First-principles data

With r2SCAN-D4//ωB97X-D3(BJ), we obtain for the gas-phase dissociative ionization e⁻ + BMe3(PH3) → BMe2(PH3) + CH3⁺ + 2 e⁻ (remark: not checked against measurements) a thermodynamic threshold energy at 0 K of 13.30 eV.
With HSE06 on r2SCAN geometries, we obtain for an O atom (bonded to 2 In, 1 Ga and 1 Zn; 3.83 Å from the defect) at an O vacancy holding one H (charge +1; as H on metal; the missing O was bonded to 1 In and 3 Zn; nearest metals Zn at 2.0 Å, In at 2.1 Å, Zn at 2.4 Å, Zn at 2.5 Å and Zn at 3.4 Å) in amorphous In-Ga-Zn-O (In:Ga:Zn = 3:1:2) (remark: such values missed their lab check; a learned potential made the glass) a NQCC C_Q for ¹⁷O of 3.20 MHz.
With r2SCAN+rVV10, we obtain for RuO4 adsorbed on Si0.5Ge0.5(100)-(2×1), with one Cl on each dimer atom (coverage 0.82 per nm², intact) (remark: not checked against measurements; one random arrangement of the alloy; at best metastable, as a reacted form is lower in r2SCAN+rVV10; a bond of the surface opens) an energy of adsorption, negative when adsorption is favorable of -2.03 eV.
With hybrid DFT (HSE06), we obtain for a Ga vacancy with added 2 H near the interface of amorphous SiO2 on amorphous InGaZnO4 (model 2) (2.4 Å into the amorphous InGaZnO4 from interface 1) (remark: one site in one model; the defect moves or rebonds away from this site; includes a wider rearrangement of the stack; this method missed its lab check) an E(+3/+1) − E_V, with E_V of amorphous InGaZnO4 of 1.21 eV and an E(+1/-1) − E_V, with E_V of amorphous InGaZnO4 of 1.37 eV.
Calculations on a Ga atom (bonded to 4 O at 1.83 to 1.88 Å) (the highest in coupling of 3 such) in amorphous Ga-Zn-O with Ga:Zn = 1:2 (quenched structure 2, no defects) with LAK on r2SCAN geometries (remark: such values missed their lab check; a learned potential made the glass) yield a quadrupole interaction constant C_Q of the ⁷¹Ga nucleus of 20.0 MHz.
With PBEsol ΔSCF on r2SCAN+rVV10 geometries, we obtain for a C atom (bonded to H, 2 C and Mg; C-C 1.42 Å, C-Mg 2.34 Å; one of 5 alike) of intact adsorbed MgCp2 on amorphous InGaZnO4 surface with OH at an areal density of 6.9 nm⁻² (areal coverage of 0.86 per square nanometer) (remark: not checked against measurements; one small patch, and a learned potential made the glass; the surface is metastable, as it has a lower form; partly dissociated, with a bond stretched by over 18%; a bond of the surface opens) a shift in carbon 1s binding energy from that of carbon bonded to H, 2 C and Mg in gaseous bis(cyclopentadienyl)magnesium of -1.48 eV.
Calculations on gaseous LaCp⁻ (doublet, anion of: (cyclopentadienyl)lanthanum) with ωB97M-V//ωB97X-D3(BJ) yield an electronic spin-state splitting E_quartet − E_doublet of 0.59 eV.
Calculations on an O atom (bonded to 1 Ga and 3 Zn; 3.86 Å from the defect) at interstitial H (charge +1; as a hydroxyl; nearest metals Zn at 2.5 Å, In at 2.5 Å, Ga at 2.6 Å, Zn at 2.7 Å and Zn at 3.0 Å) in amorphous In-Ga-Zn-O (In:Ga:Zn = 5:1:6) with HSE06 on r2SCAN geometries (remark: such values missed their lab check; a learned potential made the glass; includes a lasting rearrangement of the glass) yield a NQCC C_Q for ¹⁷O of -2.86 MHz.